{"compound": "Al2O3(0001) (α phase, clean surface)", "system": "Cl atom (bonded to Al of the surface) of reacted WCl6 (split into Cl5OW (with O from the slab, on Al) and Cl (on Al)), surface coverage 0.73 nm⁻²", "method": "PBEsol ΔSCF on r2SCAN+rVV10 geometries", "remark": "not checked against measurements; other products may be lower", "core-level Cl 2p3/2 binding-energy shift (relative to Cl bonded to W in gaseous WCl6) [eV]": -1.76}
{"compound": "monoclinic HfO2", "system": "nitrogen substituting for oxygen (N_O), O3c site, q = +4, 1 unpaired e⁻, off-site N (interstitial-like, next to a vacancy), no phonon–free-carrier scattering, nd = 1×10^20 cm⁻³", "method": "PBEsol (partly with r2SCAN force constants) + T-matrix and Boltzmann transport", "remark": "the same calculation in r2SCAN missed its lab check on dopants that give free carriers; leaves out scattering by the defect's spin or reorientation; the host's anharmonic force constants fit less well than usual", "mean phonon-defect scattering rate from the mass change alone (1.5 THz) [ns⁻¹]": 0.00016, "mean phonon-defect scattering rate from the mass change alone (2 THz) [ns⁻¹]": 0.00048, "mean phonon-defect scattering rate from the mass change alone (3 THz) [ns⁻¹]": 0.0029, "mean phonon-defect scattering rate from the mass change alone (4 THz) [ns⁻¹]": 0.019, "mean phonon-defect scattering rate from the mass change alone (6 THz) [ns⁻¹]": 0.31, "mean phonon-defect scattering rate from the mass change alone (8 THz) [ns⁻¹]": 5.7}
{"compound": "amorphous In-Ga-Zn oxide (In:Ga:Zn = 2:3:1)", "system": "O atom (bonded to 1 In and 2 Ga; to 2 In and 2 Ga without the defect; 2.19 Å from the defect) at an O vacancy holding two H (charge 0; as two H on metals; the missing O was bonded to 2 In and 2 Ga; nearest metals Ga at 2.2 Å, In at 2.3 Å, In at 2.4 Å, Ga at 2.5 Å and In at 3.4 Å)", "method": "r²SCAN", "remark": "not checked against measurements; a learned potential made the glass; with the core hole its sign may differ", "initial-state O 1s binding-energy shift (relative to its element's mean in the defect-free film) [eV]": -0.42, "initial-state O 1s binding-energy shift (relative to the same atom without the defect) [eV]": 0.04}
{"compound": "ZrF3(ads) → ZrF2(ads) + F(ads) on clean Si-terminated ZrSi2(021), axes c < a < b", "method": "harmonic transition-state theory on r2SCAN+rVV10//rev-vdW-DF2", "remark": "the same calculation in rev-vdW-DF2 missed its lab check on barriers", "log10 of the forward rate constant in s⁻¹ (200 °C)": 2.0, "log10 of the forward rate constant in s⁻¹ (300 °C)": 3.9, "log10 of the forward rate constant in s⁻¹ (400 °C)": 5.2, "log10 of the backward rate constant in s⁻¹ (300 °C, per site at unit coverages)": 6.0}
{"compound": "aqueous [Zr(C2O4)2(OH)(H2O)3]⁻", "system": "dodecahedral, singlet, ligand bound by 4 carboxyl O; ligand, in any protonation state: oxalate", "method": "B3LYP-D4/C-PCM with no outer waters", "O-H bond length of the most positive H [Å]": 0.971, "zero-point energy [kJ/mol]": 367.0, "coordination number of Zr": 8}
{"compound": "homogeneous gas-phase silylation step SiF4 + Si2Cl6 → SiCl3SiF3 + SiCl3F", "method": "transition-state theory with Eckart tunneling on PW6B95-D3(BJ)//ωB97X-D3(BJ)", "remark": "not checked against measurements", "log10 of the rate constant in cm³ molecule⁻¹ s⁻¹ (100 °C, high-pressure limit)": -54.9, "log10 of the rate constant in cm³ molecule⁻¹ s⁻¹ (200 °C, high-pressure limit)": -46.3, "log10 of the rate constant in cm³ molecule⁻¹ s⁻¹ (300 °C, high-pressure limit)": -40.7, "log10 of the rate constant in cm³ molecule⁻¹ s⁻¹ (400 °C, high-pressure limit)": -36.7}
{"compound": "bare β-Si3N4(0001)", "system": "C atom (bonded to 2 F and C) of intact adsorbed hexafluorobutadiene, coverage 0.67 per nm²", "method": "HSE06 ΔSCF on r2SCAN+rVV10 geometries", "remark": "its lab check passed, but had no case like this; the surface is metastable, as it has a lower form; at best metastable, as a reacted form is lower; less sure, as electrons probably drifted into a level that the hole pulls down", "core-level C 1s binding energy (from the vacuum level of the adsorbate-free surface, calibrated to one measured line) [eV]": 296.63}
{"compound": "α-cristobalite SiO2(101) with a single-silanol density of 4.9 nm⁻²", "system": "reaction Si-O-H* + GaMe3 → Si-O-GaMe2* + CH4 (next cycle's ligand exchange; following O-H* + SiCl4 → O-SiCl3* + HCl and then O-SiCl3* + H2O → O-SiCl2(OH)* + HCl and then O-SiCl2(OH)* + H2O → O-SiCl(OH)2* + HCl and then O-SiCl(OH)2* + H2O → O-Si(OH)3* + HCl; the grafted Si is bonded to one O of the surface), lateral cell size 1.63 nm²", "method": "transition-state theory on HSE06-D3(BJ)//r2SCAN+rVV10 with a CCSD(T) cluster correction", "remark": "r2SCAN+rVV10 missed its lab check on barriers", "log10 of the rate of crossing the barrier in s⁻¹ (from the gas at 1 Torr, per free site, 100 °C)": -0.1, "log10 of the rate of crossing the barrier in s⁻¹ (from the gas at 1 Torr, per free site, 200 °C)": 0.0, "log10 of the rate of crossing the barrier in s⁻¹ (from the gas at 1 Torr, per free site, 300 °C)": 0.1, "log10 of the rate of crossing the barrier in s⁻¹ (from the gas at 1 Torr, per free site, 400 °C)": 0.2, "log10 of the rate constant of crossing the barrier in s⁻¹ (from the adsorbed state, 100 °C)": 1.4, "log10 of the rate constant of crossing the barrier in s⁻¹ (from the adsorbed state, 200 °C)": 3.8}
{"compound": "(110) surface of silicon with every outermost atom terminated by a single hydrogen atom", "system": "etch step (*Si)(*SiH)2Si• + Cl2(g) → (*Si)(*SiH)2SiCl + Cl(g) (the dangling bond taking Cl from Cl2), 1.25 nm² slab model", "method": "r2SCAN+rVV10", "remark": "this method missed its lab check on barriers; no saddle was found; other bonds change too; semilocal DFT tends to lower or remove radicals' barriers; the barrier from the intact adsorbed state is unknown", "overall barrier (largest rise from any state to a later one, desorption included) [eV]": 1.72}
{"compound": "Rh(Me-amd)(CO)2 adsorbed on Rh(111) precovered with 1.9 Me-amd per nm²", "system": "1.57 nm² cell, Me-amd: N,N'-dimethylacetamidinate", "method": "rev-vdW-DF2", "shortest bond from adsorbate Rh to surface Rh [Å]": 2.56, "shortest bond from adsorbate N to surface Rh [Å]": 2.07, "shortest bond from adsorbate C to surface Rh [Å]": 2.11, "Rh-N bond length within the adsorbate [Å]": 2.27, "longest C-N bond length within the adsorbate [Å]": 1.48, "C-C bond length within the adsorbate [Å]": 1.51}
{"compound": "the reaction Ru(C2H5)Cp(CO)2* → RuCp(CO)2* + C2H5* on Ru(10-15) precovered with 8.9 CO per nm²", "system": "1.69 nm² cell", "method": "optB88-vdW//rev-vdW-DF2", "remark": "the same calculation in rev-vdW-DF2 missed its lab check on clean surfaces' barriers; the barrier may be far too high, as the path may not begin at the reactant's lowest pose; any barrier to entering the layer is left out", "energy of the transition state relative to the gas-phase reactant [eV]": -1.20}
{"compound": "ZrHfO4", "space_group": "Pc", "system": "lanthanum-aluminum pair (La_Hf–Al_Hf), polar orthorhombic phase, Hf and Zr in alternate (001) planes, charge -1, spin 1/2, about C1 symmetry, nucleus: Al with 6 O at 1.88 to 2.02 Å, part of the defect, 1.88 Å from the atom with the most spin", "method": "PBEsol on HSE06 geometries", "remark": "this charge is never the stable one; the isotropic part lacks core polarization", "isotropic ²⁷Al hyperfine coupling a [MHz]": -23.9, "axial ²⁷Al hyperfine coupling b (A∥ = a + 2b) [MHz]": 0.88}
{"compound": "SiH3N(CH3)2 on Ni/Si-terminated NiSi(111) with 1.9 Me-amd nm⁻² preadsorbed", "system": "1.54 nm² cell, Me-amd: N,N'-dimethylacetamidinate", "method": "RPBE//rev-vdW-DF2", "remark": "the search may have missed a lower arrangement of the layer; a rough estimate, and no saddle", "energy to press the molecule through the layer, relative to the gas [eV]": -0.04}
{"compound": "gaseous SnCl2(PMe3)", "system": "name: dichloro(trimethylphosphine)tin", "method": "G0W0@ωB97X-D3(BJ)//ωB97X-D3(BJ)", "binding energy of occupied level 1 (counted from the highest, with levels of like energy grouped) [eV]": 8.5}
{"compound": "Zn7MgSe8", "space_group": "F-43m", "system": "nickel substituting for magnesium (Ni_Mg), alloy with ordered site occupancies", "method": "HSE06", "remark": "this method missed its lab check on levels", "emission width at 300 K (hole capture at charge -1) [eV]": 0.25}
{"compound": "O vacancy with added H near the amorphous ZrO2/amorphous Al2O3 interface", "system": "1.9 angstroms inside the Al2O3 (amorphous) from interface 1", "method": "HISS", "remark": "one site in one model; includes a wider rearrangement of the stack; not checked against measurements", "binding energy (positive if bound) relative to a free H atom (charge +1 before and after) [eV]": 4.30, "binding energy (positive if bound) relative to a free H atom (Fermi level at the CBM of amorphous ZrO2) [eV]": 2.04}
{"compound": "(100) surface of Si0.5Ge0.5 in the 2×1 reconstruction with one Cl at each end of every dimer", "system": "etch step (*Si)GeCl3 + Cl2(g) → *SiCl + GeCl4(g) (Cl2 breaking the last Ge-Si back bond; once the site has reacted with 2 Cl2), at the Ge that starts bonded to Cl at 2.18, Cl at 2.18, Cl at 2.19, Cl at 2.77 and Si at 2.53 Å, whose 2.53 Å bond breaks, 1.22 nm² cell", "method": "HSE06-D3(BJ)//r2SCAN+rVV10", "remark": "not checked against measurements; includes the strain of a crowded layer; may include the relief of strain in an etched pit; one random arrangement of the alloy", "reaction energy (from the separated reactants to the separated products) [eV]": -3.62}
{"compound": "F-43m BAs with [Mg_B] = 2.3×10²¹ cm⁻³ (6.25% of B sites)", "system": "neutral dopants arranged periodically, fixed undoped r2SCAN cell, without spin-orbit interaction", "method": "LAK on r2SCAN geometries", "remark": "not checked against measurements; the mass is rough, as the band is strongly mixed", "band velocity relative to the undoped band's (corrected for the array's band folding, at the Fermi surface)": 0.87}
{"compound": "amorphous In-Ga-Zn oxide (In:Ga:Zn = 1:2:1)", "system": "O atom (bonded to 1 In and 2 Ga; 2.71 Å from the defect) at interstitial H (charge +1; as a hydroxyl; nearest metals Ga at 2.3 Å, Ga at 2.6 Å, In at 2.7 Å, Ga at 2.8 Å and In at 3.0 Å)", "method": "HSE06 on r2SCAN geometries", "remark": "such values missed their lab check; a learned potential made the glass", "quadrupole coupling C_Q of ¹⁷O [MHz]": 5.33}
{"compound": "Bi on Ti's site in amorphous Ti42Si8N50", "system": "mean over sites", "method": "RPBE on r2SCAN geometries", "remark": "not checked against measurements; a learned potential made the glass; some hops don't start from their lowest state; sites were chosen for an easy hop of the host's atom", "barrier to hop into a neighbouring Ti vacancy [eV]": 0.41}
{"compound": "diamond-cubic Ge", "space_group": "Fd-3m", "system": "vacancy-sulfur pair (V_Ge–S_Ge), lowest-energy configuration for each charge state", "method": "HSE06", "relaxation volume (charge +1, Fermi level at the valence band top) [Å³]": -14.8, "relaxation volume (charge +1, Fermi level at the conduction band bottom) [Å³]": -6.7, "slope of the formation energy with tensile biaxial strain in the (001) plane (charge +1, Fermi level at the valence band top, minimum over orientations) [meV/%]": 56, "slope of the formation energy with tensile biaxial strain in the (001) plane (charge +1, Fermi level at the valence band top, maximum over orientations) [meV/%]": 149, "slope of the formation energy with tensile strain under uniaxial stress along [110] (charge +1, Fermi level at the valence band top, minimum over orientations) [meV/%]": -22, "slope of the formation energy with tensile strain under uniaxial stress along [110] (charge +1, Fermi level at the valence band top, maximum over orientations) [meV/%]": 168}
{"compound": "wurtzite GaN", "space_group": "P63mc", "system": "hydrogen-scandium pair (H_i–Sc_Ga), lowest-energy configuration for each charge state", "method": "HSE06", "remark": "not checked against measurements", "change in formation energy at a hydrostatic volume change of -1.5% (charge +1, Fermi level at the valence band top) [meV]": 159, "change in formation energy at a hydrostatic volume change of +1.5% (charge +1, Fermi level at the valence band top) [meV]": -156, "change in formation energy at -2% biaxial strain in the (001) plane (charge +1, Fermi level at the valence band top) [meV]": 407, "change in formation energy at +2% biaxial strain in the (001) plane (charge +1, Fermi level at the valence band top) [meV]": -282, "change in formation energy at -1% strain under uniaxial stress along [100] in the most favourable orientation (charge +1, Fermi level at the valence band top) [meV]": 97, "change in formation energy at +1% strain under uniaxial stress along [100] in the most favourable orientation (charge +1, Fermi level at the valence band top) [meV]": -54}
{"compound": "Langmuir–Hinshelwood step (CH3)2NNH2* + O* → CH3N(CH2)NH2* + OH* on the (110) surface of Mo precovered with 10.7 O per nm²", "system": "lateral cell area: 1.12 nm²", "method": "r2SCAN+rVV10//rev-vdW-DF2", "remark": "the same calculation in rev-vdW-DF2 missed its lab check on clean surfaces' barriers; the layer rearranges into a higher form than its reference, and a lower one may exist; the layer has a lower arrangement that the search missed", "activation barrier from the separately adsorbed reactants [eV]": 2.02}
{"compound": "reaction Ir(cod)(Cp)* → Ir(cyclo[CCH2CH2CHCHCH2CH2CH])(Cp)* + H* on Ir(111) precovered with 1.2 (Cp) per nm²", "system": "1.61 nm² cell, cod: 1,5-cyclooctadiene", "method": "rev-vdW-DF2", "remark": "this method missed its lab check on clean surfaces' barriers; any barrier to entering the layer is left out", "energy of the transition state relative to the gas-phase reactant [eV]": -0.36}